| crystal | space group | system | method | result |
|---|---|---|---|---|
| ordered Sr0.25Ca1.75NH | #160 | - | DFT-r2SCAN | Debye temperature derived from elastic moduli 506.9 K |
| PtTiNb2S8 | #156 | neutral niobium vacancy defect (site 1 of 2), 36-atom host supercell | GFN1-xTB (tight binding) | electronic DOS in a window of about ±0.4 eV centered on the Fermi energy 0.937 states/eV per atom |